First-principles data

GGA-PBEsol gives cubic rocksalt (B1) GaN with 33.3% scandium substitution on the cation sublattice (stress-free, one quasi-random Ga32Sc16N48 cell) (remark: the same calculation in r2SCAN+rVV10 missed its lab check) an energy relative to the wurtzite phase of 311.5 meV per formula unit.
r2SCAN+rVV10 gives ZB Al0.75Sc0.25N containing 16.7% yttrium (cation basis) (stress-free, one quasi-random Al28Sc12Y8N48 cell) (remark: not checked against measurements) an energy relative to the wurtzite phase of 127.2 meV per formula unit.
r²SCAN predicts that layered hexagonal (held flat) AlN with compensating vacancies on 2.08% of the cation sites and compensating vacancies on 2.08% of the N sites (stress-free, Al47N47 cell) (remark: not checked against measurements) has an energy relative to the wurtzite phase of 175.1 meV per formula unit.
DFT-LDA gives zinc blende AlN with Si on 18.8% of the cation sites and compensating vacancies on 6.25% of the cation sites (stress-free, one quasi-random Al36Si9N48 cell) (remark: not checked against measurements) an energy relative to the wurtzite phase of 61.6 meV per formula unit.
r²SCAN predicts that zb-Al0.75Sc0.25N with 6.25% of the cations replaced by Be and 2.08% of the N sites left vacant for charge compensation (stress-free, one quasi-random Al33Sc12Be3N47 cell) (remark: not checked against measurements) has an energy relative to the wurtzite phase of 95.8 meV per formula unit.
HSE06 on r2SCAN+rVV10 geometries gives a rocksalt (RS) GaN supercell with 6.25 substitutional Mg atoms per 100 cation sites and 2.08 compensating vacancies per 100 N sites (stress-free, one quasi-random Ga45Mg3N47 cell) (remark: the same calculation in r2SCAN+rVV10 missed its lab check) an energy relative to the wurtzite phase of 799.0 meV per formula unit.
HSE06 on r2SCAN+rVV10 geometries predicts that rock salt GaN with O on 12.5% of the anion sites and compensating vacancies on 4.17% of the cation sites (stress-free, Ga46N42O6 cell) (remark: the same calculation in r2SCAN+rVV10 missed its lab check) has an energy relative to the wurtzite phase of 830.4 meV per formula unit.
HSE06 on r2SCAN+rVV10 geometries predicts that Ca/O co-substituted B1-Al0.67Sc0.33N (Ca on 4.17% of cation sites, O on 4.17% of anion sites) (stress-free, one quasi-random Al30Sc16Ca2N46O2 cell) (remark: the same calculation in r2SCAN+rVV10 missed its lab check) has an energy relative to the wurtzite phase of 144.2 meV per formula unit.